{"formula": "SrLaYScO5Cl", "sg": "Pcca", "xc": "HSE06", "calculated smallest direct gap [eV]": 5.69}
{"formula": "ordered In₀.₄₃₇₅Ga₀.₀₆₂₅Al₀.₅As", "sg": "P4̄", "xc": "HSE06", "calculated bandgap [eV]": 1.63}